HgLi4Na2Pb in P4/mmm, No. 123, biaxially strained by +0.8% in the (001) plane; BLYP; volume per atom 21.6 Å^3/atom
Sb2Zn3 in P4_2/nmc, No. 137; PET-OMat-S (machine-learned potential); volume per atom 25.8 Å^3/atom
InAlPSb in R3m, +2% biaxial strain in the (0001) plane; DFT (PBE); volume per atom 29.0 Å^3/atom
AsGa2Sb in Pmm2, No. 25, biaxially strained by +2.4% in the (100) plane; DFT (PBE); volume per atom 27.8 Å^3/atom